According to TM, Sc2Nb2SnGe in Imma, orthorhombic (remark: doubtful: the cell and its end members may not have kept one structure) has an energy of mixing from ScNbGe and ScNbSn in the P4/nmm structure of 26.61 meV/atom.